Simulation summary

## LaCd3As3 (P63/mmc)
DFT-HSE06 results
computed band gap: 0.9 eV

## LiAlTiO4 (Imma)
DFT-r2SCAN results
compression modulus: 153 GPa